First-principles data

crystal & symmetry & system & theory & remark & result \\
\hline
ScHfN2 & R-3m & (11-20) surface, 6.3 Å film & r2SCAN meta-GGA & - & mean distance to the closest neighbouring atom 2.090 Å; z_max − z_min of the slab's atomic positions 4.639 Å; shortest nearest-neighbor distance 2.068 Å \\
Y2ScGa6 & #162 & neutral missing scandium atom (VSc), vs. pure elements, 54 atoms/cell & r2SCAN meta-GGA & doubtful: it includes the strain energy of another functional's geometry & defect formation energy 2.59 eV \\